* monoclinic hafnia (space group P21/c, no. 14), Lu–Y complex (Lu_Hf–Y_Hf): DFT-r2SCAN binding energy ((Lu_Hf-Y_Hf)[-2] formed from Lu_Hf[-1] + Y_Hf[-1], positive means attraction) -0.19 eV